{"formula": "A15 V3Pd", "sg": "Pm-3n", "case": "point defect Sn_V, 1 out of 24", "xc": "WC", "density of states within about 0.4 eV of the Fermi energy [states/eV per atom]": 1.258}
{"formula": "HfNb2V3N6", "sg": "P3m1", "case": "point defect Sb_Nb (site 2 of 2), 1 out of 8", "xc": "r2SCAN+rVV10", "density of states within about 0.4 eV of the Fermi energy [states/eV per atom]": 0.375}
{"formula": "Ag3Cu4", "sg": "R3", "xc": "DFT-PBEsol", "density of states within about 0.4 eV of the Fermi energy [states/eV per atom]": 0.288}
{"formula": "Fe3Ir", "sg": "P4/mmm", "case": "point defect Pt_Ir, 1 out of 8", "xc": "DFT-PBEsol", "density of states within about 0.4 eV of the Fermi energy [states/eV per atom]": 0.843, "spin polarisation near the Fermi level [%]": -10.13, "total magnetization of the cell [μ_B]": 70.02, "largest on-site spin moment [μ_B]": 2.748}
{"formula": "C15 ZrCo2", "case": "neutral point defect V_Co, 24-atom simulation cell", "xc": "DFT (LDA)", "density of states within about 0.4 eV of the Fermi energy [states/eV per atom]": 1.310}
{"formula": "Pt5S4Se3Te3", "sg": "P1", "case": "point defect Cl_S (site 4 of 4), 1 out of 8", "xc": "v2-sregTM", "density of states within about 0.4 eV of the Fermi energy [states/eV per atom]": 0.286}
{"formula": "Co3NiAl4", "sg": "P4/mmm", "case": "neutral point defect O_i, 32-atom simulation cell", "xc": "r2SCAN+rVV10", "density of states within about 0.4 eV of the Fermi energy [states/eV per atom]": 0.358, "spin polarisation near the Fermi level [%]": 13.00, "total magnetization of the cell [μ_B]": 3.951, "largest on-site spin moment [μ_B]": 0.711}
{"formula": "Nb4NiInC2", "sg": "P-6m2", "case": "point defect Pt_Ni, 1 out of 4", "xc": "hybrid DFT (HSE06)", "density of states within about 0.4 eV of the Fermi energy [states/eV per atom]": 0.355}